DFT results

r2SCAN+rVV10 gives C4H8AsOPS2 (space group P-1) a m*_DOS (electrons) of 2.7 m0, an effective density of states in the conduction band at room temperature of 1.1e+20 cm⁻³, a spacing of the two lowest CBs of 0.01 eV, a m_h of 4.7 m0, a hole DOS mass m_dh of 6.2 m0 and a VB effective density of states at room temperature of 3.8e+20 cm⁻³.
r2SCAN gives TaNbMo6 (space group Amm2) an imaginary part of the interband dielectric function at 3 eV of 21 and an imaginary part of the interband dielectric function at 5 eV of 20.
r2SCAN predicts that AcAlWO6 (space group P-31c) has an Al-site V_zz of -0.43 ×10²¹ V/m², an EFG asymmetry (Al) of 0.00, an absolute value of the nuclear quadrupole coupling constant of aluminum of 1.52 MHz, a highest nuclear quadrupole resonance frequency of aluminum of 0.455 MHz, an Ac-site V_zz of -17.9 ×10²¹ V/m² and an EFG asymmetry (Ac) of 0.00.
r2SCAN gives Ca2WO5 (space group P2_1/c) a W 5d orbital occupancy per atom of 3.1, an occupied W 5d band center relative to the valence band maximum of -4.11 eV, an O 2p orbital occupancy per atom of 5.1 and an occupied O 2p band center relative to the valence band maximum of -2.06 eV.
r2SCAN predicts that TaCoNiIr (space group Pmmm) has a DOS at E_F with SOC of 0.28 per eV per atom and a cohesive energy including spin-orbit coupling of 6.19 eV atom⁻¹.
r2SCAN gives BaMg4 (space group I4/mmm) a Ba-site V_zz of -1.35 ×10²¹ V/m², an EFG asymmetry (Ba) of 0.00, an absolute value of the nuclear quadrupole coupling constant of barium of 7.72 MHz, a highest nuclear quadrupole resonance frequency of barium of 3.86 MHz, a Mg-site V_zz of 0.58 ×10²¹ V/m² and an EFG asymmetry (Mg) of 0.55.
r2SCAN shifted to the HSE06 gap gives SrWN3 (space group P1) a theoretical blueshift of the absorption onset from the bandgap of 0.23 eV, an absorption threshold for vertical transitions at α = 10 μm⁻¹ of 2.37 eV, an α_direct at λ = 589 nm of 0.00 per μm and a theoretical maximum power conversion efficiency of a 0.5 μm thick solar cell from direct absorption of 15.6 %.
r2SCAN+U gives MgMnSnO4 (space group Imma) an E above hull of 56 meV per atom, a mass per unit volume of 5.11 g/cm^3 and a ΔH_f (incl. SOC) of -2.250 eV atom⁻¹.